Simulation summary

Q: What does DFT-r2SCAN give for MnFe5B3 in Amm2?
A: The density is 7.17 g/cm³, the energy above competing phases is 92 meV/atom, the cohesive energy is 5.19 eV/atom and the states at Fermi level is 0.52 per eV per atom.

Task: estimate the DFT-r2SCAN result for BeSiO3 in C2/m.
Answer: density 3.70 g/cm³, energy above competing phases 155 meV/atom and cohesive energy 6.26 eV/atom

Q: What does DFT-r2SCAN give for Nb5N4 in Cm?
A: The density is 7.83 g/cm³, the energy above competing phases is 87 meV/atom, the cohesive energy is 6.86 eV/atom and the states at Fermi level is 0.27 per eV per atom.

Task: estimate the DFT-r2SCAN result for HfTcSb in F-43m.
Answer: density 10.38 g/cm³, energy above competing phases 297 meV/atom, cohesive energy 5.23 eV/atom and states at Fermi level 1.43 per eV per atom

Task: estimate the DFT-r2SCAN result for Ti2RuO6 in P-421m (without spin polarization).
Answer: density 5.19 g/cm³, cohesive energy 6.21 eV/atom and states at Fermi level 0.175 per eV per atom

Q: What does r²SCAN+rVV10 give for Y2GeTe4 in Pnma?
A: The density is 5.66 g/cm³, the energy above competing phases is 78 meV/atom and the cohesive energy is 4.40 eV/atom.

Q: What does DFT-r2SCAN give for CaNiSnN2 in C2/m?
A: The density is 6.14 g/cm³, the energy above competing phases is 218 meV/atom, the cohesive energy is 4.21 eV/atom and the states at Fermi level is 0.09 per eV per atom.

Q: What does DFT-r2SCAN give for Sr3YFeN4 in P21/m?
A: The density is 4.71 g/cm³, the energy above competing phases is 57 meV/atom and the cohesive energy is 4.71 eV/atom.

Task: estimate the DFT-r2SCAN result for NaCuMn2Se3 in Cmcm.
Answer: density 4.63 g/cm³, energy above competing phases 37 meV/atom and cohesive energy 3.57 eV/atom

Q: What does DFT-r2SCAN give for Ba3Fe4Zn2As4P2 in I-4m2?
A: The density is 5.87 g/cm³, the energy above competing phases is 68 meV/atom, the cohesive energy is 3.77 eV/atom and the states at Fermi level is 0.49 per eV per atom.

Task: estimate the DFT-r2SCAN result for Ti15Mn8Co8Ga in I4mm.
Answer: density 6.79 g/cm³, energy above competing phases 31 meV/atom, cohesive energy 4.55 eV/atom and states at Fermi level 0.46 per eV per atom

Task: estimate the DFT-r2SCAN result for Ti2RhCu2Ge2Si2 in P4/mmm.
Answer: density 6.79 g/cm³, energy above competing phases 310 meV/atom, cohesive energy 4.64 eV/atom and states at Fermi level 0.48 per eV per atom